| Compound | Symmetry | System | Functional | Remark | Formation energy (E_F = E_g/2) [eV] |
|---|---|---|---|---|---|
| Al3N4Sc | Cm | Mg_Sc, in the growth regime where the defect forms most readily | r²SCAN with HSE06 band edges | - | -0.34 |
| Li8Nb2O9 | P-1 | Gd_Li, Wyckoff position 2i (0.29, 0.63, 0.05), at the chemical potential limit that most favours the defect | r²SCAN with HSE06 band edges | further charges may be stable | -1.05 |
| Sr2Ti3O8 | C2/m | Al on Ti's site, site 2a at 0 0 0, in the growth that favours it most | r²SCAN with HSE06 band edges | - | 0.85 |
| Ba2N2Zn | I4/mmm | O_N, in the growth regime where the defect forms most readily | r²SCAN with HSE06 band edges | further charges may be stable | 0.28 |
| Y2ScN3 | P-3m1 | Sc on Y's site, in the growth that favours it most | r²SCAN with HSE06 band edges | - | 0.23 |
| Hf3O12Y4 | P-1 | F_O, Wyckoff position 2i (0.48, 0.12, 0.41), at the chemical potential limit that most favours the defect | r²SCAN with HSE06 band edges | further charges may be stable | -0.82 |
| Cd2OSe | I-42d | Cd on Se's site, in the growth that favours it most | r²SCAN with HSE06 band edges | - | -0.33 |
| Ag2W2O7 | P-1 | Cr on W's site, site 2i at 0.23 0.25 0.72, in equilibrium with the phases into which the crystal would decompose | r²SCAN with HSE06 band edges | - | 0.97 |
| calcium metavanadate (CaV2O6) | C2/m | La_Ca, in the growth regime where the defect forms most readily | r²SCAN with HSE06 band edges | further charges may be stable | -0.11 |
| Hf3O8Ti | P-1 | V_Hf, Wyckoff position 2i (0.22, 0.29, 0.48), at the chemical potential limit that most favours the defect | r²SCAN with HSE06 band edges | - | 3.88 |
| orthorhombic strontium tin oxide | Pnma | Sb_Sn, in the growth regime where the defect forms most readily | r²SCAN with HSE06 band edges | further charges may be stable | -1.08 |
| CdZn3O4 | Pmn21 | interstitial Cd, in the growth that favours it most | r²SCAN with HSE06 band edges | further charges may be stable | 0.66 |
| Ba2OTe | P4/nmm | Cl_O, in the growth regime where the defect forms most readily | r²SCAN+rVV10 with HSE06 band edges | further charges may be stable | -0.47 |
| rhombohedral C3S | - | As_Si, Wyckoff 3a (0, 0, 0.44), at the chemical potential limit that most favors the defect | r²SCAN with HSE06 band edges | further charges may be stable; The perfect crystal gains by a distortion that a defect or a carrier set off in another calculation, so it is probably unstable at 0 K, and these numbers are for the undistorted form | 0.39 |
| triclinic bismuth orthoniobate | - | Nb_i, in the growth regime where the defect forms most readily | r²SCAN with HSE06 band edges | further charges may be stable | 1.33 |
| ClDyMoO4 | C2/m | Nb_Mo, in the growth regime where the defect forms most readily | r²SCAN with HSE06 band edges | further charges may be stable | 1.64 |
| In2TiO5 | Pnma | Cl on O's site, site 4c at 0.37 0.25 0.15, in the growth that favours it most | r²SCAN with HSE06 band edges | further charges may be stable | 0.18 |
| NaCdAs | Pnma | Mn on Cd's site, in the growth that favours it most | r²SCAN with HSE06 band edges | - | 0.34 |
| BaMgO2 | Cmcm | Cr_Mg, in the growth regime where the defect forms most readily | r²SCAN with HSE06 band edges | - | -0.40 |
| strontium gallium tantalate (Sr2GaTaO6) | I4/m | Ti_Ta, in the growth regime where the defect forms most readily | r²SCAN with HSE06 band edges | - | -0.58 |
| LaO9Sb3 | Cmcm | W_Sb, 8f position, fractional coordinates 0, 0.38, 0.59, synthesis conditions most favouring the defect | r²SCAN with HSE06 band edges | further charges may be stable | -0.43 |
| cubic yttrium sesquioxide | Ia-3 | K_Y, Wyckoff 8a (0, 0, 0), at the chemical potential limit that most favors the defect | r²SCAN with HSE06 band edges | further charges may be stable | 0.74 |
| epsilon-diindium trisulfide | - | Mn_In, in the growth regime where the defect forms most readily | r²SCAN with HSE06 band edges | - | 0.74 |
| Bi2Mg4O9 | P-3c1 | W_Bi, at the chemical potentials of the host's decomposition phases | r²SCAN with HSE06 band edges | further charges may be stable | -0.33 |